crystal, space group, system, theory, result, experimental value
tetragonal ordered Mg0.25Zn0.75O, "I-42m, #121", "neutral vacant O site, +2.4% biaxial (001) strain, 32-atom supercell, elemental reference states", SevenNet-0 (machine-learned potential), E_f 5.0 eV, -
(11-20)-oriented hexagonal TaMoCN surface, "P-6m2, #187", film 5.4 angstroms in thickness, DFT (r2SCAN), surface formation energy 1.1 J/m2, -
(001)-oriented rutile hafnium oxide surface, -, film 4.9 angstroms in thickness, DFT (PBE), calculated band gap 2.5 eV, "bulk HfO2 (monoclinic, P21/c): band gap = 5.7 eV"
orthorhombic MgCdZnO3, "Imm2, #44", "neutral H interstitial, periodic cell with 30 atoms", DFT (PBE), calculated width of the largest electronic gap close to EF 0.821 eV; calculated gap between the highest occupied and lowest unoccupied levels 0.000 eV, -